First-principles data

formula & case & method & remark & log10 reaction rate (s⁻¹ per free site, from gas, 1 Torr, 25 °C) & log10 reaction rate (s⁻¹ per free site, from gas, 1 Torr, 250 °C) & log10 reaction rate (s⁻¹ per free site, from gas, 1 Torr, 600 °C) & log10(k/s⁻¹) for barrier crossing from the adsorbed state at 25 °C & log10(k/s⁻¹) for barrier crossing from the adsorbed state at 250 °C \\
\hline
unterminated a-Al$_{2}$O$_{3}$ slab & etch step CF4(g) → CF3 (on 1 Al and 1 O) + F (on 1 Al) (CF4 breaking its C-F bond), 1.11 nm² slab model & transition-state theory on rev-vdW-DF2//r2SCAN+rVV10 & not checked against measurements; one patch of a glass that a learned potential made & -17.0 & -8.8 & -4.2 & -9.6 & -0.3 \\
adsorbate-free GaSb(110) & etch step NF3(g) → F (on 1 Ga) + NF2 (on 1 Sb) (NF3 breaking its N-F bond), 1.58 nm² slab model & transition-state theory on HSE06-D3(BJ)//r2SCAN+rVV10 & not checked against measurements & -0.4 & 0.9 & 1.8 & 7.8 & 9.7 \\